Simulation summary

compound, space group, theory, remark, energy of mixing from Pt2Si and Pd2Si in the I4/mmm structure [meV/atom]
Pd3PtSi2, I-42d, r2SCAN meta-GGA, doubtful, -15.58